formula  case  method  remark  theoretical E$_{g}$ of the thin slab before reaction, surface states included [eV]  vacuum-referenced highest occupied eigenvalue of the slab prior to the step [eV]  E$_{LUMO}$ (slab, before reaction, vs. vacuum) [eV]
amorphous SiO2 with 4.1 F per nm²  etch step (*O)2SiF2 + H(g) → (*O)SiF2• + *OH (H• breaking the Si-O back bond, from the O side), at a site with one Si that starts bonded to F at 1.56, F at 1.58, O at 1.60 and O at 1.61 Å, whose 1.61 Å bond breaks, 1.45 nm² cell  HSE06-D3(BJ)//r2SCAN+rVV10  one edge is a state of the slab's back; one patch of a glass that a learned potential made; one site of one small amorphous model; the surface is metastable, as it has a lower form  7.63  -9.82  -2.19